Calculated properties

* F6FrMnV in No. 74: r²SCAN+U electron density-of-states effective mass 26 m0, effective density of states at the conduction band edge at 300 K 3.4e+21 per cm³, energy difference from the first conduction band to the next with the same spin 1.22 eV, mh 7.4 m0, density-of-states mass md* for holes 12 m0, NV (300 K) 1.1e+21 per cm³